DFT results

Formula; Symmetry; Case; Theory; Result
LaFe3In6; Pmmn; -; GGA-PBE; magnetization M 0.23 Bohr magnetons per atom
RuP2; Pnnm; on the lattice of RuAs2; AM05; theoretical direct gap Eg,dir 0.768 eV